Fe3Al2Si3O12 (Ia-3d) by HSE06 hybrid DFT -> calculated electronic band gap 3.89 eV
K3Ta2AsS11 (No. 9), using the r²SCAN-relaxed structure by GLLB-SC -> calculated electronic band gap 3.18 eV [lab value: optical gap = 2.21 eV (powder, electronic absorption spectroscopy)]